First-principles data

crystal, system, theory, remark, weight of the assigned motion in the band [%]
α-cristobalite SiO2(101) with 4.9 single silanols per nm², "band of the Si-O stretch of OH bonded to Hf and Si (mixed with the motion of the slab's own bonds; one mode per cell) at the reacting site after the step Hf-O-H* + ZrCl4 → Hf-O-ZrCl3* + HCl (earlier: HfCl4 binds at O-H and loses Cl as HCl, then H2O replaces the grafted group's Cl with OH, releasing HCl (three times)), 1.6 nm² cell", r2SCAN+rVV10, "the product may have lower forms; less sure, as it couples to atoms that were held", 58